Simulation summary

When an O interstitial in GaN is calculated with HSE06, the nearest-neighbour O–N distance, charge state +1 is 1.34 Å, the nearest-neighbour O–N distance, charge state 0 is 1.44 Å and the nearest-neighbour O–Ga distance, charge state -2 is 1.87 Å.